First-principles data

We ran r2SCAN on HSE06 geometries on the point defect O(i) in monoclinic zirconium oxide (charge -1, spin 1/2, about C1 symmetry, nucleus: O with 3 Zr at 2.06 to 2.12 Å, 4.46 Å from the atom with the most spin) (remark: this charge is never the stable one; in a test radical the isotropic part was over 25% off the all-electron value) and found that its ¹⁷O isotropic hyperfine coupling constant is -6.66 MHz and its b(¹⁷O) in A∥ = a + 2b is -3.72 MHz.

We ran r2SCAN on HSE06 geometries on a V(O)-V(Al) pair in θ-aluminium oxide (charge +2, spin 3/2, on the Al site with 4 O at a mean 1.77 Å and the O site with 3 Al at a mean 1.83 Å, about Cs symmetry, nucleus: O with 3 Al at 1.79 to 1.94 Å, 4.77 Å from the atom with the most spin, mean of 2 alike) (remark: the ground state is unsure; in a test radical the isotropic part was over 25% off the all-electron value) and found that its ¹⁷O isotropic hyperfine coupling constant is -19.3 MHz and its b(¹⁷O) in A∥ = a + 2b is -22.7 MHz.

When Si on Hf's site next to a vacancy of O in monoclinic HfO2 (space group P21/c) (charge -1, spin 1/2, on the O site with 3 Hf at a mean 2.08 Å, about C1 symmetry, nucleus: O with 1 Si at 1.74 Å and 2 Hf at 2.09 to 2.13 Å, 1.74 Å from the atom with the most spin) is calculated with DD-PBE0 on HSE06 geometries, the ¹⁷O isotropic hyperfine coupling constant is -7.13 MHz, the b(¹⁷O) in A∥ = a + 2b is -2.68 MHz and the integrated spin magnetization in the atom's Voronoi volume is 0.030 electrons.

When the point defect Se(O) in alpha-quartz silicon dioxide (charge -1, spin 1/2, about C1 symmetry, nucleus: O with 2 Si at 1.60 to 1.61 Å, 3.47 Å from the atom with the most spin) is calculated with HSE06 (remark: this charge is never the stable one), the ¹⁷O isotropic hyperfine coupling constant is -11.2 MHz, the b(¹⁷O) in A∥ = a + 2b is -0.86 MHz, the nuclear quadrupole coupling constant of ¹⁷O is -5.39 MHz, the quadrupolar asymmetry parameter ηQ is 0.20, the integrated spin magnetization in the atom's Voronoi volume is 0.022 electrons and the l = 0 projected spin population in the atom's PAW sphere is 0.001 electrons.

When an O(i)-O(i) pair in monoclinic HZO (space group Pc, monoclinic) (polar orthorhombic phase, Hf and Zr in alternate (001) planes, charge -1, spin 1/2, about C1 symmetry, nucleus: O with 1 Zr at 2.06 Å and 2 Hf at 2.07 to 2.18 Å, 2.55 Å from the atom with the most spin) is calculated with DD-PBE0 on HSE06 geometries (remark: this charge is never the stable one), the ¹⁷O isotropic hyperfine coupling constant is -4.90 MHz, the b(¹⁷O) in A∥ = a + 2b is -4.71 MHz, the nuclear quadrupole coupling constant of ¹⁷O is 1.73 MHz and the integrated spin magnetization in the atom's Voronoi volume is 0.025 electrons.